Simulation summary

Formula; System; Method; min. d(O–Ru), adsorbate O to surface Ru [angstrom]
H2O on Ru(0001) with one hcp-hollow O per four surface Ru atoms in a (2×2) arrangement; adsorbed without dissociation, 0.99/nm²; vdW-DF2; 2.37